formula  symmetry  theory  remark  magnetic moment per atom [Bohr magnetons per atom]
MgAl2TiO6  Pna2_1, no. 33  r2SCAN+rVV10  -  0.00
PtAlCrSe4  P2/m, no. 10  r2SCAN+rVV10  the magnetic order is undecided  0.00
Sr3ZrSe5  P-6m2  r2SCAN  -  0.00
ThNbB4  Cmmm, no. 65  r2SCAN  -  0.00
Nb2Mn3Ge  P6_3/mmc, no. 194  r2SCAN  -  0.00
Ga2RuO3(O2)2  C2/m  r2SCAN+rVV10  -  0.00
Sc2HfSi  P-4  r2SCAN  -  0.00
molybdenum pentoxide  C2/c, no. 15  HSE06  -  0.00